Formula	Symmetry	Theory	Theoretical smallest direct gap [eV]
RbSb$_{2}$	C2/m, #12	mBEEF	0.941